In2CuAsTe2 (I-4m2), temperature: 300 by Boltzmann equation in PET-MAD, on a structure that the potential relaxed and DFT didn't (remark: without scattering by electrons) => isotropic average of the lattice thermal conductivity κl at room temperature from MLP-based BTE calculations 9.04 W/(m·K), BTE-calculated κ_latt in the direction of easiest heat flow at room temperature (ML interatomic potential) 9.70 W/(m·K), lattice thermal conductivity along the least conductive direction at room temperature (BTE, machine-learned potential) 7.74 W/(m·K), lattice thermal conductivity anisotropy ratio κ_max/κ_min at room temperature (BTE, machine-learned potential) 1.25, mean lattice contribution to the thermal conductivity at room temperature with all elements monoisotopic (Boltzmann equation, machine-learnt potential) 9.14 W/(m·K), lattice thermal conductivity along the a axis at room temperature from the Boltzmann transport equation with a machine learning interatomic potential 9.70 W/(m·K)